## P on Se's site beside P on Se's site in the same plane in free-standing monolayer 2H-WSe2
dielectric-dependent range-separated hybrid r2SCAN results
remark: such values missed their lab check
E(0/-1) - E_VBM: 0.87 eV
E_CBM - E(0/-1): 1.71 eV
absolute (0/-1) transition level (vacuum level = 0): -4.90 eV
E(-1/-2) - E_VBM: 1.82 eV
E_CBM - E(-1/-2): 0.76 eV
absolute (-1/-2) transition level (vacuum level = 0): -3.95 eV

## 4H-silicon carbide, Ge incorporated on the Si sublattice complexed with a C vacancy defect (GeSi–VC), Si_h–C_k site pair, total magnetization 0 μ_B (q = +2) and 1 μ_B (q = +1)
HISS results
remark: this method missed its lab check
E(+2/+1) - E_VBM: 2.01 eV
E_CBM - E(+2/+1): 1.67 eV

## diamond cubic Si (Fd-3m), C on Si's site next to interstitial Cr, net spin 5 μB at charge +1 and 4 μB at charge 0, in a metastable form at charge 0
r²SCAN results
remark: the pair isn't bound at some charges; this method missed its lab check
E(+1/0) - E_VBM: 0.58 eV
E_CBM - E(+1/0): 0.19 eV

## zeta-niobium pentoxide, Rh incorporated on the Nb sublattice (RhNb)
G0W0 from r2SCAN + r2SCAN relaxation energies results
remark: less sure for a partly filled d or f shell; a charge may not be stable; the host's gap is unsure; not converged with the cell's size; not checked against measurements
E(-1/-2) - E_VBM: 2.00 eV

## ordered Hf0.5Zr0.5O2 (P-1, No. 2), Ti interstitial (Ti_i), ordered alloy
DD-RSH-CAM results
remark: a lower state may be missing; less sure for a partly filled d or f shell; a charge may not be stable; this method missed its lab check
E(0/-1) - E_VBM: 5.66 eV
E_CBM - E(0/-1): 0.87 eV

## ferroelectric lithium niobate, Ni incorporated on the Nb sublattice (NiNb)
r2SCAN with HSE06 band edges results
remark: less sure for a partly filled d or f shell; the host's gap is unsure; this method missed its lab check
E(+2/+1) - E_VBM: 1.33 eV
E_CBM - E(+2/+1): 3.70 eV
E(+1/-1) - E_VBM: 1.58 eV
E_CBM - E(+1/-1): 3.45 eV

## ordered Mg0.5Zn0.5Se (P-4m2, No. 115), H interstitial (H_i), ordered alloy
DD-RSH-CAM results
remark: a lower state may be missing; this method missed its lab check
E(+1/-1) - E_VBM: 2.28 eV
E_CBM - E(+1/-1): 1.48 eV

## MgO (Fm-3m), Hg on Mg's site, net spin 0 μB at charge 0 and 1 μB at charge -1
r²SCAN results
remark: this method missed its lab check
E(0/-1) - E_VBM: 4.80 eV
E_CBM - E(0/-1): 0.89 eV

## cubic scandium oxide (Ia-3, No. 206), Re incorporated on the Sc sublattice (ReSc), Wyckoff 8a site, 6-fold coordinated by O, mean neighbour distance 2.12 Å
r2SCAN with HSE06 band edges results
remark: spin-orbit coupling matters here, and is left out; less sure for a partly filled d or f shell; the host's gap may be too narrow
E(+3/+2) - E_VBM: 1.73 eV
E_CBM - E(+3/+2): 3.97 eV
E(+2/+1) - E_VBM: 2.23 eV
E_CBM - E(+2/+1): 3.46 eV
E(+1/0) - E_VBM: 4.23 eV
E_CBM - E(+1/0): 1.46 eV

## monoclinic HfO2 (P21/c), C on O's site next to a vacancy of O, on the O site with 4 Hf neighbours at a mean 2.20 Å and the O site with 3 Hf neighbours at a mean 2.08 Å, net spin 0 μB at charge 0 and 1 μB at charge -1
HSE results
E(0/-1) - E_VBM: 4.55 eV
E_CBM - E(0/-1): 1.17 eV

## α-gallium nitride, Li incorporated on the Ga sublattice complexed with S incorporated on the N sublattice (LiGa–SN), lowest-energy configuration for each charge state
HSEsol results
remark: its two charges lie on unlike sites or axes; not checked against measurements
E(0/-1) - E_VBM: 0.76 eV
∂(ε(0/-1) − E_VBM)/∂P: -5 meV/GPa
d(EC − ET)/dp, 0/-1 level: 42 meV/GPa

## indium antimonide-I, Ir incorporated on the In sublattice (IrIn)
HSE results
remark: an unsure finite-size correction; spin-orbit coupling matters here, and is left out; less sure for a partly filled d or f shell; this method missed its lab check
E(+1/0) - E_VBM: 0.12 eV
E_CBM - E(+1/0): 0.24 eV